Calculated properties

Compound & Space group & System & Method & Remark & Result \\
\hline
BaGa2Si2 & Cmcm & (100) surface, 6.4 Å film & DFT-LDA & doubtful: it includes the strain energy of another functional's geometry & surface energy 0.90 J/m² \\
LaScCo$_{2}$GeSi & Imm2 & - & r²SCAN & - & volume 18.4 Å³ per atom \\
Mn$_{2}$Fe$_{3}$Pt$_{2}$Ni$_{3}$(110) surface & P4mm & film thickness 5.5 Å & HSE & not the ground state & net magnetic moment 2.20 μB per atom \\
YRhAu$_{2}$ & P4/mmm & neutral Rh vacancy, 32 atoms/cell & r²SCAN & - & density of states within about 0.4 eV of the Fermi level 0.321 states/eV per atom \\
Sc$_{5}$As$_{3}$ & P6$_{3}$/mcm & neutral Sc vacancy (8-fold site), Sc-rich case, periodic cell with 48 atoms & HSE & doubtful: it includes the strain energy of another functional's geometry & formation energy 0.59 eV \\
ordered HfS$_{0.25}$Se$_{0.75}$Te & Pm & Lu substituting for Hf (site 3 of 4), 1 in every 8 substituted & MACE-MPA-0+D3(BJ) (machine-learned potential) & - & substitution energy -0.49 eV \\
Nb2CoPtGe2 & Pmc21 & - & vdW-DF3-opt1 & - & density of states within about 0.4 eV of the Fermi level 0.614 states/eV per atom \\
SrHN & Cmcm & Se substituting for N, 1 in every 16 substituted & r²SCAN & - & lattice constant a 5.293 Å; lattice constant b 6.470 Å; lattice constant c 5.519 Å; mean distance from the doped site to its nearest neighbour 2.690 Å; change in volume per atom 5.064 % \\
WC-type NbN & - & - & HSE & - & density of states within about 0.4 eV of the Fermi level 0.050 states/eV per atom \\
Co$_{3}$PtNi$_{2}$(001) surface & I4$_{1}$/amd & film thickness 10.5 Å & GGA-PBEsol & - & net magnetic moment 1.20 μB per atom \\
ZnO(100) surface & Pnma & film thickness 19.8 Å & GGA-PBEsol & - & surface energy 0.78 J/m² \\
V-phase Sc$_{2}$AlSi$_{2}$ & - & Tl substituting for Al, 1 in every 6 substituted & MS-B86bl & - & density of states within about 0.4 eV of the Fermi level 0.369 states/eV per atom \\
WCo$_{2}$ & Fd$\bar{3}$m & - & HISS & - & theoretical band gap 0.00 eV \\
NbRu$_{5}$Al$_{4}$ & P4/mmm & - & HSE & - & density of states within about 0.2 eV of the Fermi level 0.418 states/eV per atom \\
ordered Hg$_{0.4}$Zn$_{0.6}$Se$_{0.2}$Te$_{0.8}$(11$\bar{2}$0) surface & R3m & film thickness 6.5 Å & HISS & doubtful: it includes the strain energy of another functional's geometry & surface energy 0.26 J/m² \\
TlMnAlF$_{6}$ & P312 & neutral Tl self-interstitial, 27 atoms/cell & DFT-LDA & - & net spin moment of the cell 14 μB; largest spin moment on one atom 4.838 μB \\
InBi & P4/nmm & (100) surface, 9.8 Å film & r2SCAN+D3(BJ) & - & work function 4.03 eV \\
Heusler TiNi$_{2}$Ga(110) surface & Fm$\bar{3}$m & film thickness 4.1 Å & r²SCAN & - & mean distance to the nearest neighbour 2.396 Å; distance between the film's outermost nuclei 2.116 Å; shortest distance between two atoms 2.368 Å \\
Ta$_{7}$Mo & P$\bar{1}$ & Hf substituting for Ta (next to 4 Mo and 4 Ta), 1 in every 28 substituted & r²SCAN & - & substitution energy 0.32 eV \\
RhPtAl$_{2}$ & P4/mmm & - & RPA@r2SCAN & doubtful: the cell and its end members may not have kept one structure & energy of mixing from RhAl and PtAl in the Pm-3m structure -11.95 meV/atom \\
Ge7C & Pmm2 & Al substituting for Ge (site 1 of 5), 1 in 56 & GGA-PBEsol & - & density of states within about 0.4 eV of the Fermi level 0.103 states/eV per atom \\
Ti$_{2}$Si$_{3}$ & Fmmm & As substituting for Si (site 1 of 2), 1 in every 18 substituted & r2SCAN+SOC & - & density of states within about 0.4 eV of the Fermi level 0.357 states/eV per atom \\
Fe2Al3Si & Fd-3m & Ga substituting for Al, 1 in 12 & GGA-PBEsol & - & density of states within about 0.4 eV of the Fermi level 0.599 states/eV per atom \\
Co$_{2}$CuAg$_{4}$Al & P4mm & - & EAM (force field) & doubtful: the cell and its end members may not have kept one structure & energy of mixing from Co2Cu5Al and Co2Ag5Al in the Pmm2 structure 25.23 meV/atom \\